1. HfTaW$_{2}$Si$_{2}$ (No. 42): PET-OMat-S (machine-learned potential) average volume per atom 15.8 A^3/atom
2. PdCuTe$_{2}$Se$_{2}$ (No. 10), SL with (m, n) = (1, 1): SevenNet-0 (machine-learned potential) average volume per atom 22.3 A^3/atom